Computed values

## Y4MnGe8 (Pmm2, No. 25)
DFT (r2SCAN) results
density of states at the Fermi level: 0.32 per eV per atom

## RuIr6Ga (P4/mmm, No. 123)
DFT (r2SCAN) results
density of states at the Fermi level: 0.56 per eV per atom

## TiNb4Rh5 (P4/mmm)
DFT (r2SCAN) results
density of states at the Fermi level: 0.73 per eV per atom

## LaNiRhGa (R3m, No. 160)
DFT (r2SCAN) results
density of states at the Fermi level: 0.51 per eV per atom

## CaGa6 (P4/mmm, No. 123)
DFT (r2SCAN) results
density of states at the Fermi level: 0.27 per eV per atom

## ScCo3As2 (C2/m, No. 12)
DFT (r2SCAN) results
density of states at the Fermi level: 0.57 per eV per atom

## ZrNb2Tc3 (P4/mmm)
DFT (r2SCAN) results
density of states at the Fermi level: 0.40 per eV per atom

## Sc2Rh3Ge5 (Cmc21)
DFT (r2SCAN) results
density of states at the Fermi level: 0.35 per eV per atom

## Zr2CuAuGa2 (P3m1, No. 156)
DFT (r2SCAN) results
density of states at the Fermi level: 0.27 per eV per atom

## Sr2PdSb3 (Pmm2)
r2SCAN+rVV10 results
density of states at the Fermi level: 0.32 per eV per atom

## MgHf (P4/nmm)
DFT (r2SCAN) results
density of states at the Fermi level: 0.38 per eV per atom

## MnFe4SiB2 (I4/mcm, No. 140)
DFT (r2SCAN) results
density of states at the Fermi level: 0.49 per eV per atom

## Ti5InBi2 (I4/mcm, No. 140)
DFT (r2SCAN) results
density of states at the Fermi level: 0.82 per eV per atom

## Ca2PdIn8 (P4/mmm, No. 123)
DFT (r2SCAN) results
density of states at the Fermi level: 0.39 per eV per atom

## Ti6CON (P42nm, No. 102)
DFT (r2SCAN) results
density of states at the Fermi level: 0.48 per eV per atom

## Ba2CuS3 (Immm, No. 71)
r2SCAN+rVV10 results
density of states at the Fermi level: 0.11 per eV per atom